Compound & Symmetry & System & Method & Remark & Result \\
\hline
MgRh$_2$B$_2$ & I4/mmm, no. 139 & on the lattice of MgCo2B2 & DFT-r2SCAN & doubtful: two programs disagree under PBEsol & product of resistivity and electron mean free path, averaged over directions 15.73 10⁻¹⁶ Ω m²; resistivity–mean free path product in the basal plane 12.97 10⁻¹⁶ Ω m² \\
ZnY$_3$C & Pm-3m, no. 221 & - & DFT-PBEsol & - & product of resistivity and electron mean free path, averaged over directions 12.87 10⁻¹⁶ Ω m²; Poisson's ratio ν$_H$ in the Hill approximation 0.275; longitudinal acoustic velocity (polycrystalline average) 5.045 km s⁻¹; v$_t$ (polycrystal) 2.810 km s⁻¹; Debye temperature from elastic wave velocities 330.3 K \\
TiZnAl & P-6m2 & - & DFT-PBEsol & - & product of resistivity and electron mean free path, averaged over directions 18.35 10⁻¹⁶ Ω m²; resistivity–mean free path product in the basal plane 41.63 10⁻¹⁶ Ω m²; (ρλ)_c 8.663 10⁻¹⁶ Ω m²; Poisson's ratio ν$_H$ in the Hill approximation 0.204; longitudinal acoustic velocity (polycrystalline average) 6.781 km s⁻¹; v$_t$ (polycrystal) 4.134 km s⁻¹ \\
BaCa & Cmmm & - & WC & doubtful & product of resistivity and electron mean free path, averaged over directions 21.86 10⁻¹⁶ Ω m² \\
Sr$_2$AuAg & P4/mmm, no. 123 & - & DFT-PBEsol & - & product of resistivity and electron mean free path, averaged over directions 11.64 10⁻¹⁶ Ω m²; resistivity–mean free path product in the basal plane 11.55 10⁻¹⁶ Ω m²; (ρλ)_c 11.82 10⁻¹⁶ Ω m²; Poisson's ratio ν$_H$ in the Hill approximation 0.289; longitudinal acoustic velocity (polycrystalline average) 2.982 km s⁻¹; v$_t$ (polycrystal) 1.625 km s⁻¹ \\
WPd2Ag & P4/mmm & - & DFT-PBEsol & - & product of resistivity and electron mean free path, averaged over directions 9.653 10⁻¹⁶ Ω m²; resistivity–mean free path product in the basal plane 9.063 10⁻¹⁶ Ω m²; (ρλ)_c 11.10 10⁻¹⁶ Ω m²; Poisson's ratio ν$_H$ in the Hill approximation 0.322; longitudinal acoustic velocity (polycrystalline average) 4.709 km s⁻¹; v$_t$ (polycrystal) 2.415 km s⁻¹ \\
HfPtPd2 & P4/mmm & - & DFT-PBEsol & - & product of resistivity and electron mean free path, averaged over directions 58.42 10⁻¹⁶ Ω m²; resistivity–mean free path product in the basal plane 58.26 10⁻¹⁶ Ω m²; (ρλ)_c 58.73 10⁻¹⁶ Ω m²; Poisson's ratio ν$_H$ in the Hill approximation 0.298; longitudinal acoustic velocity (polycrystalline average) 4.802 km s⁻¹; v$_t$ (polycrystal) 2.577 km s⁻¹ \\
HfZrC & P3m1 & - & GAM & - & product of resistivity and electron mean free path, averaged over directions 16.15 10⁻¹⁶ Ω m²; resistivity–mean free path product in the basal plane 12.72 10⁻¹⁶ Ω m²; (ρλ)_c 35.04 10⁻¹⁶ Ω m²; Poisson's ratio ν$_H$ in the Hill approximation 0.305; longitudinal acoustic velocity (polycrystalline average) 4.851 km s⁻¹; v$_t$ (polycrystal) 2.569 km s⁻¹ \\
AgCu & Pm-3m & - & DFT-PBEsol & - & product of resistivity and electron mean free path, averaged over directions 7.406 10⁻¹⁶ Ω m² \\
RuNi2Cu & P-6m2 & - & DFT-PBEsol & - & product of resistivity and electron mean free path, averaged over directions 6.463 10⁻¹⁶ Ω m²; resistivity–mean free path product in the basal plane 6.151 10⁻¹⁶ Ω m²; (ρλ)_c 7.195 10⁻¹⁶ Ω m²; Poisson's ratio ν$_H$ in the Hill approximation 0.320; longitudinal acoustic velocity (polycrystalline average) 5.937 km s⁻¹; v$_t$ (polycrystal) 3.057 km s⁻¹ \\
CdZrZn$_2$ & P4/mmm, no. 123 & - & DFT-PBEsol & - & product of resistivity and electron mean free path, averaged over directions 11.56 10⁻¹⁶ Ω m²; resistivity–mean free path product in the basal plane 10.68 10⁻¹⁶ Ω m²; (ρλ)_c 13.85 10⁻¹⁶ Ω m²; Poisson's ratio ν$_H$ in the Hill approximation 0.316; longitudinal acoustic velocity (polycrystalline average) 4.306 km s⁻¹; v$_t$ (polycrystal) 2.235 km s⁻¹ \\
AgNiZn$_2$ & P4/mmm, no. 123 & on the lattice of RhNiZn2 & DFT-r2SCAN & - & product of resistivity and electron mean free path, averaged over directions 7.528 10⁻¹⁶ Ω m²; resistivity–mean free path product in the basal plane 7.345 10⁻¹⁶ Ω m²; (ρλ)_c 7.924 10⁻¹⁶ Ω m² \\